compound; functional; γ_int [J m-2]
VZn3 on ZnO(000-1); r²SCAN; 0.99
Ni3Si on c-BN(110); r²SCAN; 3.85
Si(001)/α-FeSi2 interface, with interfacial Mo; r²SCAN; 1.15
Au2Ga on Ge(110); r²SCAN; 0.36
GdB2 on α-Ga2O3(0001); r²SCAN; -3.29
Ge(110)/TiCr2 interface; r²SCAN; 0.55
c-BN(110)/Gd3Si5 interface; r²SCAN; 2.08
ZnO(10-10)/TiC interface; r²SCAN; -2.99